Computed values

Q: What does GGA-PBEsol give for Ca2AgPd3Al4 (P-4m2)?
A: The D(E) averaged from about 0.2 eV below to about 0.2 eV above E_F is 0.596 states/eV per atom.

Task: estimate the GGA-PBEsol result for Co₃Fe (Pmmn).
Answer: D(E) averaged from about 0.2 eV below to about 0.2 eV above E_F 1.162 states/eV per atom, DOS spin polarization near E_F -50.57 % and largest single-site spin moment (m_max) 2.452 μB